Computed values

With r²SCAN, we obtain for CaYAl2Si2 [C2/m] a θD^el of 485.3 K.

Calculations on the (001) surface of rock-salt InSe [Fm-3m] (11.6 Å film) with vdW-DF-cx (remark: doubtful: it includes the strain energy of another functional's geometry) yield an E_surf of 0.39 J/m².

With optB88-vdW, we obtain for a (001)-oriented surface of BaAg2HfSe4 [I222] (t_film = 12.7 Å) an electron affinity χ of 3.92 eV.

With HSEsol, we obtain for V8Ir [I4/mmm] a density of states within about 0.2 eV of the Fermi energy of 0.858 states/eV per atom.